First-principles data

NpO2Br2 (I4/mmm) by HSE06 => calculated energy gap 1.90 eV
CuCrHfSe4 (Imma, no. 74) by r2SCAN => largest on-site spin moment (sphere-integrated) 2.95 μ_B, E(best non-AM order) − E(best AM order) -35 meV per magnetic atom
Tl2SiSe2S (C2/m) by r2SCAN+rVV10 => band gap pressure coefficient -109 meV/GPa, calculated derivative of the band gap with respect to ln V 2.49 eV, calculated hydrostatic deformation potential of the lowest direct gap (dE/d ln V) 2.45 eV, inverse volume compressibility 22.9 GPa
HfV2O6 (C2/m, no. 12) by r2SCAN+U => number of 5d electrons per hafnium atom in filled states 1.6, centroid of the occupied Hf 5d PDOS (E_VBM = 0) -5.10 eV, number of 3d electrons per vanadium atom in filled states 3.0, centroid of the occupied V 3d PDOS (E_VBM = 0) -3.93 eV, number of 2p electrons per oxygen atom in filled states 4.9, centroid of the occupied O 2p PDOS (E_VBM = 0) -4.28 eV